Calculated properties

According to r2SCAN+rVV10, a Ga atom (in CH3Ga; bonded to C, and to 3 O of the surface) of the adsorbed product of the step O-H* + O-GaMe2* → (O)2GaMe* + CH4 (earlier: GaMe3 binds at O-H and loses Me as CH4) on (0001)-oriented wurtzite-phase ZnO, surface-hydroxylated to 5.6 bridging OH groups/nm² (adsorbed at a surface density of 0.92 × 10¹⁴ per cm²) (remark: the slab has an unscreened polarization field; the product may have lower forms) has a bond length Ga-C of 1.95 Å, a shortest bond length Ga-O (to the surface) of 1.87 Å, a longest bond length Ga-O (to the surface) of 1.97 Å and a height above the adsorbate-free surface's top heavy atom of 1.1 Å.